NbSi₂ [P6₂22, hexagonal], Ge diffusing by the vacancy mechanism, occupying the Si lattice site, associated with a missing Si atom by RPBE on r2SCAN geometries (remark: the same calculation in r2SCAN missed its lab check) -> activation energy of diffusion at a fixed vacancy concentration 0.64 eV
Ta(CH₃O)₄(NH₂)* → Ta(CH₃OH)(CH₃O)₃(NH)* on the N-terminated ε-TaN(101̄1) surface by r2SCAN+rVV10//rev-vdW-DF2 (remark: this method puts whole depositions too far uphill; a bond is so stretched that an adsorbate may be little more than its pieces) -> reaction energy (each species adsorbed separately) 0.60 eV
the reaction Cu(hfac)2(g) + Al(CH3CH(CH2)CH3)3(g) → CuAl(s) + 2 Hhfac(g) + 1/2 CH3CH(CH3)CH3(g) + 5/2 CH3C(CH2)CH3(g), Hhfac: hexafluoroacetylacetone (enol), hfac: hexafluoroacetylacetonate by ωB97M(2) with measured sublimation enthalpies and rev-vdW-DF2's formation energy of the solid (remark: the same calculation in ωB97M-V missed its lab check) -> reaction enthalpy at 298 K 0.21 eV
the reaction SiCl3CH3* → SiCl2CH3* + Cl* on Ni/Si-terminated NiSi(010) (axes b < a < c) by harmonic transition-state theory on rev-vdW-DF2 (remark: this method missed its lab check on barriers) -> log10 of the forward rate constant in s⁻¹ (200 °C) 4.0, log10 of the forward rate constant in s⁻¹ (300 °C) 5.4, log10 of the forward rate constant in s⁻¹ (400 °C) 6.4, log10 of the backward rate constant in s⁻¹ (300 °C, per site at unit coverages) -3.9, log10 of the reaction probability per collision from the gas (300 °C) -7.3